With SCAN, we obtain for Cs2RbMg12As9 [Cmmm] (remark: doubtful: it includes the strain energy of another functional's geometry) an energy of mixing ΔE_mix (reference states: CsMg₄As₃ and RbMg₄As₃, both in space group P4/mmm) of 0.908 meV atom⁻¹.